{"compound": "Al4P3As", "space_group": "R3m", "method": "GGA-PBEsol", "V/N [Å^3/atom]": 21.1}